First-principles data

Crystal, Space group, Functional, Remark, Excess enthalpy over a mechanical mixture of P2/m HfTaS2Se2 and P2/m HfTaTe2Se2 [meV/atom]
ordered HfTaTe0.5S1.5Se2, Cm, vdW-DF3-opt2, doubtful: it includes the strain energy of another functional's geometry, 5.610